First-principles data

formula  case  theory  remark  result
zinc-blende indium monophosphide  Co_In center, charge state -1, 3 unpaired electrons, free-carrier scattering neglected, defect concentration 1 × 10²⁰ cm⁻³  PBEsol (partly with r²SCAN force constants) + T-matrix and Boltzmann transport  the same calculation in r2SCAN missed its lab check on dopants that give free carriers; the defect's scattering is probably a little low; leaves out scattering by the defect's spin or reorientation  phonon thermal conductivity kph at 300 K for a Casimir length of 20 nm 3.59 W/(m K); phonon thermal conductivity kph at 300 K for a Casimir length of 100 nm 7.97 W/(m K); phonon thermal conductivity kph at 300 K for a Casimir length of 1000 nm 17.1 W/(m K)
polar orthorhombic (Pca21) ZrO2  in-plane cell vectors of the polar phase's (001) plane scaled by -2% biaxial strain, own orientation of lowest energy  DFT-LDA  not checked against measurements  energy referenced to the polar Pca21 film -24.1 meV per formula unit